Task: estimate the rev-vdW-DF2 result for *HCHO → *HCO + *H on N(CH3)2*-precovered Mo(110), 4.5 N(CH3)2* nm⁻² (periodic surface cell of 1.12 square nanometres) (remark: this method missed its lab check on clean surfaces' barriers; the layer rearranges into a higher form than its reference, and a lower one may exist; any barrier to entering the layer is left out).
Answer: apparent activation energy relative to the gas-phase reactant -1.38 eV